First-principles data

rutile GeO₂ (space group P4₂/mnm), scandium substitutional on germanium, M_tot = 1 μ_B at q = 0, M_tot = 0 μ_B at q = -1
functional: DD-r2SCAN
remark: the carrier changes its orbital on the way; such barriers missed their lab check, and real ones can be far lower
classical thermal barrier for electron capture from the 1D configuration-coordinate model, starting charge state 0: 1.18 eV